Computed values

(101) surface of α-cristobalite SiO2 with 4.9 Q³ silanols/nm², band of the bend of OH bonded to Si (mixed with the motion of the slab's own bonds; Si-O stretch of OH bonded to Si; 2 modes per cell) at the reacting site before the step O-HfCl3* + H2O2 → O-HfCl2(OOH)* + HCl (earlier: HfCl4 binds at O-H and loses Cl as HCl), A_cell = 1.6 nm²
functional: r2SCAN+rVV10
remark: less sure, as it couples to atoms that were held
portion of the band attributable to the stated motion: 65 %

pristine Ni(111) surface, reaction CoCp(CO)2 → Co(C5H5)(CO)* + CO* (dissociative adsorption), lateral cell area of 0.83 nm²
functional: r2SCAN+rVV10
remark: not checked against measurements
adsorption energy before reaction, E(adsorbed) − E(separated): -2.85 eV
overall reaction energy, from the separated reactants to the product: -3.29 eV
reaction energy ΔE, separated reactants → product, at the most favorable site found: -3.39 eV

Ti substituting for Co at the Σ9 (221)[1-10] symmetric tilt grain boundary in fluorite CoSi2, 1.27 nm² per solute atom
functional: RPBE
remark: not checked against measurements; the fracture surfaces are metastable
Rice-Wang embrittlement energy per solute atom, signed negative for embrittlers and positive for cohesion enhancers, solute at its lowest-energy site on either fracture surface: 0.64 eV

bare Rh(111) surface, Cl atom (bonded to Ta) of intact adsorbed TaCl5, θ = 1.01 nm⁻²
functional: PBEsol ΔSCF on r2SCAN+rVV10 geometries
remark: not checked against measurements; a charge-transfer final state, so the main line may lie higher
ΔE_B(Cl 2p3/2) + Φ(adsorbate-free surface), relative to the average over 5 Cl bonded to Ta in gaseous TaCl5: -2.85 eV

HF2⁻-induced Ge–Ge cleavage of GeH2(GeH3)-GeH3 in water (cluster model for Ge), 4 more waters included explicitly, 1 mol dm⁻³ etchant, proceeds directly with no adduct
functional: LC-ωPBE-D3(BJ)/SMD//B3LYP-D4
remark: this method missed its lab check; the vibrations don't confirm a saddle
G_rel of the 2nd TS (H transfer, 25 °C, reference: reactants at infinite separation): 157.1 kJ mol⁻¹

surface step Al(acac)(CH3)* → Al(CH3)* + acac* on the molybdenum (111) surface, acac: acetylacetonate
functional: harmonic transition-state theory on r2SCAN+rVV10//rev-vdW-DF2
remark: the same calculation in rev-vdW-DF2 missed its lab check on barriers
200 °C forward rate constant, log10(k/s⁻¹): -5.1
300 °C forward rate constant, log10(k/s⁻¹): -1.7
400 °C forward rate constant, log10(k/s⁻¹): 0.8
log10 of the reverse rate constant in s⁻¹ at 300 °C, per site at unit coverages: -0.5

HfO2 [Pca21], Sc on Hf's site next to Sr on Hf's site, in its lowest form at each charge
functional: DD-r2SCAN
remark: the pair may not be bound; its two charges lie on unlike sites or axes; not checked against measurements
(−1/−3) thermodynamic transition level above the valence band edge: 1.96 eV
∂(ε(-1/-3) − E_VBM)/∂P: 9 meV/GPa
pressure coefficient of E_C − ε(-1/-3): 2 meV/GPa

(100)-oriented germanium (2x1 reconstruction, each dimer atom passivated by one hydrogen atom), ordered monolayer of the alkene C9H10 (Ge-H* + R-CH=CH2 → Ge-CH2CH2R*, R = benzyl), 3.13 molecules/nm², 2 per cell
functional: rev-vdW-DF2
remark: this kind of calculation missed its lab check; such changes were mostly too negative
Φ_coated − Φ_uncoated (step in E_vac at zero band bending): -0.66 eV

aqueous cleavage of the Ge-Ge bond of Ge(OH)2-Ge on an edge of a ten-atom cage cut from germanium and capped with H, as on a (100) face (a cluster model of germanium) by F⁻, 3 added explicit waters, c(etchant) = 1 mol/L, along the associative path
functional: PBE0-D3(BJ)/SMD//B3LYP-D4
remark: this method missed its lab check
relative Gibbs energy of the post-reaction complex (25 °C, separated reactants as zero): 70.5 kJ mol⁻¹

α-Al2O3 [R-3c], C on O's site next to Ga on Al's site, charge +3, spin 1/2, about C1 symmetry, nucleus: O with 3 Al at 1.84 to 1.96 Å and 1 Ga at 1.91 Å, 2.58 Å from the atom with the most spin
functional: HSE06
smallest-magnitude principal value of the ¹⁷O hyperfine tensor: -8.32 MHz
principal component of A(¹⁷O) with the second-largest magnitude: -8.49 MHz
oxygen-17 hyperfine interaction tensor eigenvalue farthest from zero: -34.7 MHz
core-polarisation term of the isotropic ¹⁷O HFCC: 6.93 MHz

amorphous In-Ga-Zn oxide (In:Ga:Zn = 4:1:1), O atom (neighbours Ga at 1.85 Å (which has 4 O), In at 2.10 Å (4 O), In at 2.49 Å (6 O)), defect-free, quenched sample 7, 1 eV broadening, energy scale calibrated to ZnO's measured peak
functional: LAK with a full core hole on r2SCAN geometries
remark: such values missed their lab check; a learned potential made the glass
rising-edge energy at 0.25 Mb in the O K-edge absorption spectrum: 531.47 eV
O K-edge XAS centroid (528–548 eV): 538.10 eV
1st peak energy in O K-XANES (of 3 peaks): 533.2 eV
O K-edge absorption peak energy (2nd of 3 peaks): 540.6 eV
photon energy at the 3rd of 3 O K-edge absorption maxima: 543.9 eV

GaN (P63mc) with Cl on 1.39% of the N sites (6.1×10²⁰ cm⁻³), periodic array of neutral dopants, at the undoped r2SCAN lattice, no spin-orbit coupling
functional: r2SCAN
remark: the same calculation in HSE06 missed its lab check
calculated energy gap change due to doping, between the band edges of host character: -0.026 eV

gas-phase dissociation GeCl3(SMe) → GeCl2(SMe) + Cl
functional: CCSD(T)//ωB97X-D3(BJ)
remark: not checked against measurements
BDE(0 K): 3.84 eV

reaction Ir(MeCp)(cod)* + O* → Ir(cyclo[C(CH2)CHCHCHCH])(cod)* + OH* on Ir(111), cod: 1,5-cyclooctadiene
functional: harmonic transition-state theory on optB88-vdW//rev-vdW-DF2
remark: the same calculation in rev-vdW-DF2 missed its lab check on barriers; an adsorbate's ring lies on the surface, and has nearly left its metal
log10 of the reverse rate constant in s⁻¹ at 300 °C, per site at unit coverages: -16.3

Ru(0001) slab with an ordered (2×2) overlayer of O adatoms in threefold hcp positions (¼ monolayer), O atom (bonded to C and Si) of intact adsorbed (3-aminopropyl)triethoxysilane, θ = 0.57 nm⁻²
functional: RPBE ΔSCF on r2SCAN+rVV10 geometries
remark: not checked against measurements; the hole is probably overscreened in this small cell
core-level O 1s binding-energy shift (relative to O bonded to C and Si in gaseous APTES, after adding the adsorbate-free surface's work function): 0.55 eV

second intermediate in the aqueous cleavage of the Si-Ge bond of SiH2(GeH3)-GeH3 (a cluster model of SiGe) by F⁻ with NH4⁺, 3 further explicit waters, etchant at 1 mol/L, its parts already together, associative path; at this point: with the bond broken and a new group on the center
functional: B3LYP-D4/C-PCM
Si–Ge distance to the leaving group: 3.568 Å
silicon–fluorine distance in the new bond: 1.679 Å
angle of the new bond relative to the bond to the leaving group: 162 °

clean (100) surface of TiN, C atom (bonded to 2 H and 2 C; one of 2 alike) of intact adsorbed BuNH2, θ = 0.86 nm⁻²
functional: r2SCAN ΔSCF on r2SCAN+rVV10 geometries
remark: not checked against measurements; the hole is probably overscreened in this small cell
core-level C 1s binding-energy shift (relative to C bonded to 2 H and 2 C in gaseous BuNH2, a mean over 2 such atoms, after adding the adsorbate-free surface's work function): -1.22 eV
final-state (screening) part of the C 1s shift (relative to C bonded to 2 H and 2 C in gaseous BuNH2, a mean over 2 such atoms, after adding the adsorbate-free surface's work function): -1.94 eV

a single Rh adatom at an A step (with a square microfacet) of Au(111)
functional: transition-state theory on r2SCAN+rVV10
remark: this method missed its lab check on barriers; the adatom is metastable, as it's lower once it enters or rearranges the surface
adatom jump rate per path on the terrace at 25 °C: 2e+10 s⁻¹
adatom jump rate per path on the terrace at 100 °C: 5e+10 s⁻¹

ScAl [Pm-3m], Li migration by the vacancy mechanism, on Sc's site, paired with a vacancy of Sc, rich limits set by the pure elements or spontaneous vacancies, ignoring other compounds
functional: r2SCAN
remark: this method missed its lab check; the whole cell distorts, so it may depend on the cell's size; an upper bound; diffusion in real samples may be far faster
E_a for diffusion, equilibrium c_v, Sc-rich: 2.98 eV
E_a for diffusion, equilibrium c_v, Al-rich: 1.99 eV

m-HfO2(001) on a-SiO2, Hf atom (bonded to 5 O at 2.07 to 2.31 Å and 1 Hf at 3.16 Å; 1.8 Å from the defect's centre; 1.6 Å into the monoclinic HfO2 from the interface) at an O vacancy (charge -1; spin moment 1 μB; 0.8 Å into the monoclinic HfO2 from the interface) in a stack
functional: PBEsol ΔSCF on HSE06 geometries
remark: atoms' shifts narrowly missed their lab check; one small model of the interface; the frozen core made Hf's shifts 21% too large in test molecules
Hf 4f initial-state BE shift relative to the average for atoms inside pristine monoclinic HfO2: -0.95 eV
screening part of the Hf 4f XPS chemical shift, measured from the mean line position within the monoclinic HfO2 with the defect absent: -0.50 eV

SiF4 on Si-precovered (14.4 Si/nm²) Ru/Si-terminated CsCl-type RuSi(110), lateral cell area: 0.97 nm²
functional: rev-vdW-DF2
remark: this method missed its lab check on clean surfaces
adsorption energy ΔE_ads (exothermic negative): -0.22 eV
ΔE_ads relative to the clean surface (positive = weaker adsorption): -0.02 eV

amorphous In-Zn oxide (In:Zn = 2:1), O atom (bonded to 2 In and 2 Zn at 2.02 to 2.16 Å), defect-free, quenched sample 3
functional: r2SCAN with semicore states
remark: such values missed their lab check; a learned potential made the glass; the sign means little, as η is near 1
¹⁷O quadrupolar coupling constant C_Q: 2.79 MHz

amorphous InGaZnO_x (In/Ga/Zn molar ratio 2/1/1), O atom (bonded to 3 In and 1 Zn; 2.61 Å from the defect) at interstitial H (charge -1; as H on metal; nearest metals In at 1.8 Å, Ga at 1.9 Å, Ga at 2.7 Å, Ga at 3.2 Å and In at 3.2 Å)
functional: r2SCAN
remark: such values missed their lab check; a learned potential made the glass; the structure isn't a minimum in HSE06; usually not the lowest form at this charge; includes a lasting rearrangement of the glass
¹⁷O quadrupolar coupling constant C_Q: 2.34 MHz
EFG asymmetry parameter η: 0.47

rupture of the Si–N linkage of Si(NH2)(OH)2-N(SiH3)2, a molecular model of silicon nitride, by HF together with HCl in aqueous medium, 3 extra explicit H2O, [preassociated etchant] = 1 M, associative mechanism
functional: ωB97M-V/SMD//B3LYP-D4
remark: this method missed its lab check
electronic energy change from the isolated reactants to the product complex: -171.2 kJ mol⁻¹

an extra Re atom in amorphous W4N, relaxed from the largest voids, mean over sites
functional: RPBE on r2SCAN geometries
remark: not checked against measurements; a learned potential made the glass
E_sol (ref. bulk Re): 1.22 eV

gaseous PH2Me, name: methylphosphine
functional: G0W0@ωB97X-D3(BJ)//ωB97X-D3(BJ)
binding energy of occupied level 1, counted from the highest, with levels of like energy grouped: 9.8 eV
binding energy of occupied level 2, counted from the highest, with levels of like energy grouped: 12.7 eV
binding energy of occupied level 3, counted from the highest, with levels of like energy grouped: 13.0 eV
binding energy of occupied level 4, counted from the highest, with levels of like energy grouped: 15.0 eV
binding energy of occupied level 5, counted from the highest, with levels of like energy grouped: 19.6 eV

atomic Ir adsorbed on Al/Ir-terminated IrAl(110) precovered with 3.9 I per nm², lateral cell area: 1.02 nm²
functional: r2SCAN+rVV10//rev-vdW-DF2
remark: the same calculation in rev-vdW-DF2 missed its lab check on clean surfaces
E_f vs. bulk Ir: 1.51 eV
ΔE_ads relative to the clean surface (positive = weaker adsorption): -0.31 eV

Ga-Zn-O in the amorphous phase (Ga:Zn at. ratio 1:1), O atom (bonded to 2 Ga and 1 Zn at 1.84 to 1.98 Å), no defects, quench #7
functional: r2SCAN with semicore states
remark: such values missed their lab check; a learned potential made the glass
¹⁷O quadrupolar coupling constant C_Q: 4.86 MHz

wurtzite AlN [P6_3mc], complex formed by substitutional Zr on the Al site and substitutional Sc on the Al site (Zr_Al–Sc_Al), charge 0, spin 1/2, about C1 symmetry, nucleus: N with 2 Al at 1.83 to 1.84 Å, 1 Zr at 2.04 Å and 1 Sc at 2.06 Å, 2.04 Å from the atom with the most spin
functional: r2SCAN on HSE06 geometries
remark: in a test radical the isotropic part was over 25% off the all-electron value
a_iso(¹⁴N): 1.06 MHz
axial part b of the ¹⁴N hyperfine interaction (A∥ = a_iso + 2b): 1.94 MHz

4H-CSi [P6_3mc], complex formed by substitutional Be on the Si site and substitutional B on the Si site (Be_Si–B_Si), 4H polytype, charge -1, on the Si site with 4 C at 1.89 to 1.90 Å, atom: B with 4 C at 1.61 to 1.96 Å, part of the defect
functional: HSE06 ΔSCF on r2SCAN geometries
remark: such values missed their lab check, which had only other elements
B 1s XPS chemical shift vs. B on the Si site (q = -1): 0.19 eV

transition state of the gas-phase abstraction Ru(cod)(CO)3 + Cl → Ru(cyclo[CH2CH2CHCHCH2CHCHCH])(CO)3 + HCl, doublet path; cod: 1,5-cyclooctadiene
functional: ωB97X-D3(BJ)
magnitude of the imaginary wavenumber: 1373 cm^-1
d(Ru–Cl) of the additional bond between the reactants: 3.28 Å
Mayer bond order of the additional Ru–Cl bond between the two reactants: 0.20
net Hirshfeld charge on the first reactant moiety: 0.34 e
excess of spin-up over spin-down electrons on the first reactant's atoms: 0.91

amorphous InGaZnO_x (In/Ga/Zn molar ratio 3/1/1), In atom (bonded to 5 O; 3.13 Å from the defect) at interstitial H (charge +1; as a hydroxyl; nearest metals Zn at 2.3 Å, Zn at 2.5 Å, In at 2.6 Å, In at 2.8 Å and In at 2.8 Å)
functional: r2SCAN
remark: not checked against measurements; a learned potential made the glass; includes a lasting rearrangement of the glass; without the cell's charged background, about 0.2 eV higher per unit of positive charge; with the core hole its sign may differ
In 1s binding energy shift in the initial-state approximation, relative to the In mean in the pristine film: -0.01 eV
defect-induced initial-state shift in the In 1s binding energy of the same atom: -0.15 eV